Computed values

Crystal; Symmetry; Case; Theory; Remark; Result
4H-SiC; -; substitutional Se impurity at the C site, 4H polytype, charge +1, spin 1/2, on the hexagonal site of C, about Cs symmetry, nucleus: Si with 3 C at 1.84 Å and 1 Se at 2.35 Å, with the most spin; DD-PBE0 on HSE06 geometries; the isotropic part lacks core polarization; "²⁹Si Fermi contact term -55.8 MHz; A_dip(²⁹Si) (A∥ = A_iso + 2A_dip) -31.5 MHz"
monoclinic HfO2; -; substitutional Ti impurity at the Hf site next to a substitutional S impurity at the O site, charge -1, spin 1/2, on the O site with 3 Hf at a mean 2.08 Å, about C1 symmetry, nucleus: Hf with 6 O at 2.04 to 2.29 Å and 1 S at 2.49 Å, 3.95 Å from the atom with the most spin; r2SCAN on HSE06 geometries; "hardly checked against measurements for such a metal; the isotropic part lacks core polarization"; "¹⁷⁷Hf isotropic hyperfine parameter a_iso 8.32 MHz; dipolar ¹⁷⁷Hf hyperfine coupling constant T (A∥ = a_iso + 2T) 0.59 MHz"
adsorbed RuO2 on Al/Ru-terminated RuAl(110); -; -; detailed balance with unit sticking on RPBE//rev-vdW-DF2; the same calculation in rev-vdW-DF2 missed its lab check on binding energies; "log10(kd/s⁻¹) for desorption at 200 °C -20.8; log10(kd/s⁻¹) for desorption at 300 °C -14.0; log10(kd/s⁻¹) for desorption at 400 °C -9.3"
cubic BN; F-43m, cubic; interstitial B, charge +1, D2d symmetry, local vibrational mode: the 2nd highest of 2, degenerate; RPBE at r2SCAN's lattice; -; harm. freq. 1399 cm⁻¹
a-HfO2/a-InGaZnO4 stack; -; "added O atom (bonded to 1 O at 1.30 Å and 3 Hf at 2.38 to 2.71 Å; 4.2 Å into the amorphous HfO2 from the interface) at interstitial O (charge +1; spin moment 1 μB; 4.2 Å into the amorphous HfO2 from the interface) in a stack"; HSE06; "one small model of the interface; includes a wider rearrangement of the stack; atoms move off their sites"; ground-state IAO charge of O -0.25 e
[Hg(C2O4)(OH)(H2O)]⁻ in aqueous solution; -; "distorted seesaw, singlet, ligand bound by 2 carboxyl O; ligand, in any protonation state: oxalate"; ωB97M-V/SMD//B3LYP-D4 with no outer waters; -; "intrinsic atomic orbital partial charge on mercury 1.39 e; q_IAO(oxalate) -1.75 e; net charge of the inner-sphere water molecule in the intrinsic atomic orbital basis 0.02 e; hydroxide ligand IAO charge -0.66 e; charge of the most positive hydrogen atom in the intrinsic atomic orbital basis 0.419 e"
amorphous InGaZnO_x (In/Ga/Zn molar ratio 2/1/3); -; In atom (bonded to 4 O at 2.04 to 2.12 Å), defect-free, quenched sample 5; r2SCAN; "such values missed their lab check, which had only other elements; a learned potential made the glass; the sign means little, as η is near 1"; "QCC C_Q for In-115 -275 MHz; η (EFG) 0.97"
interface between SiO2 and Si(001); -; Si dangling bond (backed by three Si, a centre of the Pb family) with added H near the interface, 1.0 Å into the Si from interface 1; r2SCAN; "one site in one model; a lower structure may be missing; the same calculation in HSE06 missed its lab check"; "binding energy with respect to atomic H (positive = exothermic binding), q = 0 → 0 3.50 eV; E_bind (isolated H atom reference, EF = E_VBM(Si), > 0 if bound) 3.50 eV; dissociation energy to release a free H atom with the Fermi level at midgap of Si (positive if bound) 3.50 eV; energy required to remove H as a free atom with EF at the bottom of the Si conduction band 3.27 eV"
homogeneous gas-phase protolytic reaction between NbF3I2 and HI producing NbF2I3 and HF; -; -; ωB97X-D3(BJ); -; "Nb-I bond length in the first product (bond formed by the reaction) 2.60 angstrom; Mayer's bond order for the new niobium-iodine bond in the first-listed product 1.20; q_Hirshfeld(Nb) in product 1 0.66 e; H-F bond length in the second product (bond formed by the reaction) 0.93 angstrom; Mayer bond order of the second product's new hydrogen–fluorine bond 0.97"
SiH4(ads) → SiH3(ads) + H(ads) on Si-terminated TaSi2(10-12), CH3O-precovered at 7.9 nm⁻²; -; 1.53 nm² cell; optB88-vdW//rev-vdW-DF2; "the same calculation in rev-vdW-DF2 missed its lab check on clean surfaces' barriers; the layer has a lower arrangement that the search missed; the surface itself rearranges; counts from the reactant's rearranged layer; the top may be too high, as its layer is in a higher form than the reactant's; the search may have missed a lower arrangement of the layer; may include a further rebuilding of the surface; any barrier to entering the layer is left out"; ETS − E(gas-phase reactant) 0.24 eV
monoclinic ZrO2; P21/c; La on Zr's site next to Nb on Zr's site, charge +1, spin 1/2, about C1 symmetry, nucleus: Zr with 7 O at 2.01 to 2.50 Å, 2.21 Å from the atom with the most spin; HSE06; "a lower, rearranged state exists; the isotropic part lacks core polarization"; ⁹¹Zr anisotropic hyperfine coupling constant b (A∥ = a + 2b) -0.99 MHz
near-interfacial Zn_i defect in an a-Al2O3/a-InGa3Zn2O8 stack; -; 1.6 Å into the amorphous Al2O3 from interface 2, bonded to 4 O at charge +2, Fermi level at the VBM of amorphous InGa3Zn2O8, against hcp Zn; HSE06; "one site in one model; a hybrid's energy for a metal is a doubtful reference; not checked against measurements"; ΔEf, charge state +2 -6.03 eV
Si(111) surface with all other sites capped by H; -; "band of the Si-Si stretch of SiH bonded to two Cl and Si (mixed with the symmetric Si-Cl stretch of Cl bonded to Si; motion of the slab's own bonds; one mode per cell) at the reacting site after the step SiH2Cl2(g) → SiHCl2* + H* (at two neighbouring top atoms (bare Si and bare Si)), 1.2 nm² cell"; r2SCAN+rVV10; "not checked against measurements; the product may have lower forms; less sure, as it couples to atoms that were held"; out-of-plane IR intensity per cell 2.0 km/mol
adsorbate-free Ir(111); -; "band of the antisymmetric N-C stretch of CH3 bonded to N (mixed with the rock of CH3 bonded to N; the 2nd highest in wavenumber of 3 such; one mode per cell) at the reacting site after the step Ti(NMe2)4 → Ti(NMe2)3* + NMe2*, 1.0 nm² cell"; r2SCAN+rVV10; the product may have lower forms; "average length of the bonds undergoing the stretching vibration 1.468 angstrom; Cartesian spring constant between the bonded atoms along the internuclear axis 17.5 eV/Å²; participation of the named motion in the band 47 %"
aqueous reaction between the NH2O⁻ anion and Si(OH)2F-CH2SiH3 (a cluster analogue of SiC or SiCO) that breaks the Si–C linkage; -; 3 further explicit waters, etchant at 1 mol/L, associative path; B3LYP-D4/C-PCM; "this method missed its lab check; B3LYP-D4 and ωB97M-V disagree, so the saddle may be misplaced"; Gibbs free energy rise ΔG (25 °C, between the two barrier-defining points of ωB97M-V) 171.4 kJ/mol
MgO; Fm-3m; Sc on Mg's site next to a vacancy of Mg, charge +1, spin 1, about C2v symmetry; PBEsol on HSE06 geometries; HSE06, which gave the structure, may spread the hole too far; "total net spin on magnesium atoms -0.02 electrons; total net spin on oxygen atoms 2.02 electrons; total net spin on scandium atoms 0.00 electrons"
amorphous In-Ga-Zn oxide (In:Ga:Zn = 4:1:1); -; "O atom (bonded to 4 In; 3.78 Å from the defect) at interstitial H (charge -1; as H on metal; nearest metals Zn at 1.7 Å, In at 1.9 Å, In at 3.1 Å, Zn at 3.2 Å and In at 3.2 Å)"; r2SCAN; "such values missed their lab check; a learned potential made the glass; usually not the lowest form at this charge"; "nuclear quadrupole coupling constant C_Q of ¹⁷O -3.29 MHz; η (EFG) 0.65"
adsorbate-free Ag(111); -; "Cl atom (in Cl4Mo; bonded to Mo, and to Ag of the surface; one of 3 alike) of the adsorbed product of the step MoCl5 → MoCl4* + Cl*, coverage 0.87 per nm²"; r2SCAN on r2SCAN+rVV10 geometries; "may be in another magnetic state; the product may have lower forms; may include a change of magnetic state"; "Cl Bader charge (core-hole state, incl. hole charge) -0.01 e; ΔN_Bader of the adsorbate (core-hole state minus ground state, overestimates charge transfer) 0.69"
wurtzite AlN; P63mc, hexagonal; substitutional Sc impurity at the Al site next to a substitutional Hf impurity at the Al site, charge -1, spin 1, about Cs symmetry, nucleus: N with 3 Al at 1.86 to 1.87 Å, 1 Sc at 2.13 Å and 1 Hf at 2.79 Å, 2.79 Å from the atom with the most spin; PBEsol on HSE06 geometries; -; "¹⁴N isotropic hyperfine coupling constant 0.69 MHz; ¹⁴N anisotropic hyperfine constant b (A∥ = a + 2b) -0.50 MHz; quadrupolar coupling constant CQ for nitrogen-14 -1.14 MHz; N↑ − N↓ in the atom's Voronoi cell 0.070 electrons"
HCOOH(ads) → COOH(ads) + H(ads) on acetylacetonate-covered Rh(111) (1.3 ligands/nm²); -; 1.57 nm² cell, acac: acetylacetonate; optB88-vdW//rev-vdW-DF2; "the same calculation in rev-vdW-DF2 missed its lab check on clean surfaces' barriers; the clean surface's value is doubtful; the clean surface's cell may differ in width"; ETS(covered) − ETS(clean), both relative to the gas phase -0.02 eV
Ge (Fd-3m) doped with 0.781 at.% substitutional S (3.4×10²⁰ cm⁻³); -; periodic array of neutral dopants, at the undoped r2SCAN lattice, no spin-orbit coupling, conduction band edge taken at L; HSE06 on r2SCAN geometries; "not checked against measurements; the band edge that is followed isn't the host's outermost in this method; its carriers are neither clearly free nor bound"; calculated doped-minus-undoped band gap difference using the host-like band edges 0.040 eV
slab model of the monoclinic HfO2 (-111) surface (P21/c, free-standing, 6 cation layers); -; with 2 H2O taken up on each face, doped with 1 Si for Hf per 44 Å² cell, dopants in the outermost cation layer; r2SCAN+rVV10; "not checked against measurements; includes a lasting rearrangement of the host"; Si solution energy E_sol (α-cristobalite as source, monoclinic HfO2 as by-product) 0.821 eV per Si
amorphous In-Ga-Zn oxide (In:Ga:Zn = 3:2:1); -; "In atom (bonded to 5 O; 3.64 Å from the defect) at an O vacancy (charge +2; the missing O was bonded to 1 In, 1 Ga and 1 Zn; nearest metals Ga at 2.1 Å, Zn at 2.1 Å, In at 2.2 Å, Ga at 3.1 Å and Ga at 3.3 Å)"; r2SCAN; "not checked against measurements; a learned potential made the glass; without the cell's charged background, about 0.2 eV higher per unit of positive charge; with the core hole its sign may differ"; "initial-state In 1s core-level shift (CLS) from the mean In binding energy in the defect-free film 0.48 eV; initial-state ΔBE(In 1s) vs. the same atom without the defect 0.40 eV"
hexagonal La2O3; P-3m1, trigonal; interstitial H atom next to a substitutional Si impurity at the La site, charge -2, C1 symmetry; PBEsol at r2SCAN's lattice; the structure may be metastable in r2SCAN; "interatomic distance d_H–La from the defect H, averaged over 2 adjacent La atoms 2.495 angstrom; interatomic distance d_Si–O from the defect Si, averaged over 2 adjacent O atoms 1.736 angstrom"
bixbyite In2O3; Ia-3; Rh on In's site, on the In site with 6 O neighbours at a mean 2.18 Å, net spin 1 μB at charge +1 and 0 μB at charge 0; HISS; "the host also self-traps holes; such barriers missed their lab check, and real ones can be far lower"; "classical hole trapping barrier from configuration-coordinate potential energy curves, defect charge 0 before capture 0.33 eV; Marcus hole-capture barrier, q = 0 0.26 eV"
Si-doped m-Hf0.75Zr0.25O2 (P21/c), 3.12 cat% Si; -; stress-free, one quasi-random Hf23Zr8SiO64 cell; r2SCAN+rVV10; -; "ECN of O 3.3; mean bond length around O 2.107 angstrom"
amorphous Si3N4 with 4.3 NH2 and 4.3 NH per nm²; -; "band of the symmetric N-C stretch of CH3 bonded to N (mixed with the rock of CH3 bonded to N; the higher in wavenumber of 2 such; 2 modes per cell) at the reacting site after the step N-H* + Hf(NMe2)4 → N-Hf(NMe2)3* + HNMe2, 1.2 nm² cell"; r2SCAN+rVV10; "such values missed their lab check in r2SCAN+rVV10; one small patch, and a learned potential made the glass; the product may have lower forms"; "harmonic wave number of the lowest-energy mode in the band 968 cm⁻¹; upper end of the band's harmonic frequency range 989 cm⁻¹; ν̃_harm (E ⊥ surface) 984 cm⁻¹; harmonic frequency for in-plane polarization 970 cm⁻¹"
orthorhombic titanium silicide TiSi2; Cmcm, orthorhombic; vacancy-assisted W migration, on Ti's site, paired with a vacancy of Ti, axes a < c < b; PBEsol on r2SCAN geometries; "the same calculation in r2SCAN missed its lab check; an upper bound"; Ea for diffusion at constant cv 5.36 eV
Hf0.5Zr0.5O2 with the tetragonal P42/nmc structure; -; clamped to the polar phase's (101) plane at +1% biaxial strain, in its own lowest orientation, one quasi-random Hf16Zr16O64 cell; PBEsol; the same calculation in r2SCAN+rVV10 missed its lab check; energy relative to the polar orthorhombic Pca2_1 film 47.2 meV per formula unit
reaction Co(CH2CHCH2)(CO)3(g) + 3/8 (CH3)3CNH2(g) → Co(s) + 3/8 CH3C(CH2)NH2(g) + 13/8 CH2CCH2(g) + 3/2 CO2(g); -; -; rev-vdW-DF2; this method missed its lab check, putting depositions too far uphill; "ΔE_rxn (electronic) 1.81 eV; thermodynamic driving force as ΔG of reaction at 200 °C, each gas at 1 bar 0.26 eV; thermodynamic driving force as ΔG of reaction at 300 °C, each gas at 1 bar -0.03 eV; thermodynamic driving force as ΔG of reaction at 400 °C, each gas at 1 bar -0.32 eV"
hafnium zirconium oxide HfZrO4; P-1, triclinic; substitutional Ba impurity at the Zr site, an ordered alloy; r2SCAN; -; "shortest Ba–O separation, defect charge +4 2.43 angstrom; displacement of Ba from the lattice site in charge state +4 0.43 angstrom; shortest Ba–O separation, defect charge 0 2.37 angstrom; displacement of Ba from the lattice site in charge state 0 0.63 angstrom; shortest Ba–O separation, defect charge -1 2.38 angstrom; displacement of Ba from the lattice site in charge state -1 0.44 angstrom"
H interstitial in amorphous In-Y-O (In:Y = 5:1); -; mean over sites; HISS; "a learned potential made the glass; not checked against measurements"; level depth EC − ε(+1/-1) with charge -1 limited to the hydride form -0.61 eV